First-principles data

compound, space group, method, result
Sc3Co2Pt, P4/mmm, r²SCAN, CIELAB lightness 73; a* 1; yellowness (b*) -2; CIELAB chroma 3
Ba2BiInS5, Cmc21, r2SCAN+rVV10, V_zz at the Bi nucleus -22.9 ×10²¹ V/m²; electric field gradient asymmetry η at the bismuth nucleus 0.09; magnitude of the Bi quadrupole coupling constant 234 MHz; maximum bismuth nuclear quadrupole resonance (NQR) frequency 38.9 MHz; V_zz at the In nucleus 8.28 ×10²¹ V/m²; electric field gradient asymmetry η at the indium nucleus 0.76
Zr2CoSi2, C2/m, r²SCAN, "number of electrons in occupied 4d states per Zr atom 3.2; zirconium 4d band centre (filled states only, Fermi level at zero) -2.32 eV; number of electrons in occupied 3d states per Co atom 7.9; cobalt 3d band centre (filled states only, Fermi level at zero) -2.26 eV; number of electrons in occupied 3p states per Si atom 3.0; silicon 3p band centre (filled states only, Fermi level at zero) -3.53 eV"
Au10Zn2Bi, Fmmm, r²SCAN, Au 5d PDOS at E_F (states/eV/Au atom) 0.085; Zn 3d PDOS at E_F (states/eV/Zn atom) 0.006; Bi 6s PDOS at E_F (states/eV/Bi atom) 0.008; Bi 6p PDOS at E_F (states/eV/Bi atom) 0.99